Computed values

Calculations on BeNa6O4 (P63mc) with DFT (r2SCAN) yield a mean atomic volume of 12 Å3/atom.

With r2SCAN+U, we obtain for CoMgLa2O6 (P21/c) a mean atomic volume of 11 Å3/atom.